PBE+D3(BJ) predicts that BiC₂Nb (P6₃mc) (P = 2 GPa) (remark: doubtful: the gap is so narrow that the bands may be inverted) has a m_e* of 0.47 mₑ.
LDA predicts that GaInLiPt (F4̄3m) has a near-Fermi-level density of states (DOS, window half-width ≈ 0.2 eV) of 0.227 states/eV per atom and an average band velocity magnitude at E_F of 10.90 10⁵ m/s.
PBEsol gives Ta2O5 (Cmmm) a cell length a of 3.839 angstrom, a cell length b of 13.01 angstrom, a lattice parameter c of 3.860 angstrom, a density of 7.613 g/cm³, an average nearest-neighbor distance of 1.933 angstrom and a shortest Ta–X distance (X in the first shell) of 1.900 angstrom. Experiment gives Ta2O5 (tetragonal (high)) a density of 8.5 g/cm³.
PBE predicts that CdGaInO₄ (R3m) (remark: doubtful) has a static dielectric constant ε_0 of 12.5.
PBEsol gives Al₂GaInN₄ (P1) a mean atomic volume of 11.8 Å3/atom.
r2SCAN gives AlCuNb₂ (Pmmm) ((001) plane strained biaxially by -1%) a minimum optical phonon frequency ω_min at the Γ point (imaginary modes negative) of 119.7 1/cm.
LDA predicts that AlLaO₃ (Imma) ((001)-plane biaxial strain: -3%, cell clamped out of plane) has a directionally averaged hole effective mass (harmonic mean) of 0.951 mₑ.
AM05 gives LiLaSb2O7 (I-4m2) (remark: doubtful: it includes the strain energy of another functional's geometry) a formation enthalpy of -1.90 eV per atom.
PBEsol predicts that Ir₂Mo₂NiSi₄ (P3m1) has a formation enthalpy of -0.23 eV per atom.
r2SCAN gives O₉Pb₃Ti₂Zr (P4mm) (remark: doubtful: it relaxed to a cell whose proportions differ from the given one's by over 8%) a mean atomic volume of 13.5 Å3/atom.
PBEsol gives Y2WO6 (Cmce) (on the lattice of Bi2WO6) (remark: doubtful) a directionally averaged hole effective mass (harmonic mean) of 1.792 mₑ.
revPBE+D3 gives a sheet of BiInSe2Te (remark: doubtful) an E_vac − E_CBM of 4.75 eV.
r2SCAN gives Ge₄S₃Se₅ (C2) ((001) plane strained biaxially by -1%) a m_e* of 1.44 mₑ.
PBEsol predicts that As₂GaIn₄P₃ (R3m) ((0001) plane strained biaxially by +2.4%) has an E(ε) − E(0) of 10.87 meV/atom and a direction-averaged in-plane stress σ_ip (positive for tension) of 2.829 GPa.
PET-OMat-S (machine-learned potential) gives SnGe (P3m1) a mean atomic volume of 30.2 Å3/atom.
optB88-vdW predicts that Fe₃NiP₄ (Pm) has a near-Fermi-level density of states (DOS, window half-width ≈ 0.2 eV) of 0.375 states/eV per atom.